Calculated properties

We ran r2SCAN+rVV10 on diamond(100)-(2×1) with one H per dimer atom, HCl coverage 3.0 nm⁻² (lateral cell area of 1.01 nm²) (remark: a rebuilt layer, which a real surface needn't reach; from a provisional projection) and found that its ⟨ICOHP⟩ of H–Cl bonds, added H bound to 1 Cl is -7.60 eV and its mean BO(H–Cl) by ICOBI, added H bonded to 1 Cl is 0.86.